{"compound": "ordered Hf₀.₅Ti₀.₅Si(100) surface", "space_group": "Pmn2₁, orthorhombic", "system": "3.7 Å thin film", "method": "PET-OMat-S (machine-learned potential)", "surface energy [J/m^2]": 1.89}
{"compound": "lead dichloride (PbCl₂)", "system": "2D sheet", "method": "r²SCAN", "IP [eV]": 7.59}
{"compound": "SnGeTe2", "space_group": "Cm", "system": "(010) surface, 6.4 Å film", "method": "LDA", "IP [eV]": 4.69}
{"compound": "Zn₄CdMgO₆(010) surface", "space_group": "Cm, monoclinic", "system": "5.0 Å thin film", "method": "MACE-MPA-0 (machine-learned potential)", "surface energy [J/m^2]": 0.89}
{"compound": "lithium nitridoferrate(III) (Li₃FeN₂)", "space_group": "C2/c, monoclinic", "system": "neutral point defect Li_Fe, 24-atom cell, μi = μi(pure element)", "method": "GGA-PBEsol", "formation enthalpy [eV]": 0.41}
{"compound": "NiTiSi(100) surface", "space_group": "P4/nmm, tetragonal", "system": "7.2 Å thin film", "method": "LDA", "E_vac − EF [eV]": 4.19}
{"compound": "zinc-blende AlP", "space_group": "F-43m", "system": "(110) surface, 17.4 Å film", "method": "GGA-PBE", "electron affinity (EA) [eV]": 4.52}
{"compound": "ordered PbS₀.₈Se₀.₂(11-20) surface", "space_group": "R-3m, rhombohedral", "system": "8.4 Å thin film", "method": "MS2", "IP [eV]": 4.71}
{"compound": "gallium monosulfide (GaS)", "system": "2D sheet", "method": "HSE06", "electron affinity (EA) [eV]": 3.45}
{"compound": "tantalum disilicide (TaSi₂)", "space_group": "I4/mmm, tetragonal", "system": "(101) surface, 9.1 Å thin film", "method": "GGA-PBEsol", "remark": "doubtful: it includes the strain energy of another functional's geometry", "surface energy [J/m^2]": 2.34}
{"compound": "C49 titanium disilicide(001) surface", "system": "7.1 Å thin film", "method": "GGA-PBE", "E_vac − EF [eV]": 4.25, "measured": "TiSi2 (Fddd): work function 4 eV (approximate mid-value of reported values)"}
{"compound": "GaAlPAs", "space_group": "R3m", "system": "In substituting for Al, 1 in 7", "method": "HSE06@PBE", "theoretical widest band gap in the vicinity of the Fermi level [eV]": 1.821, "theoretical electronic gap between occupied and empty levels [eV]": 1.821}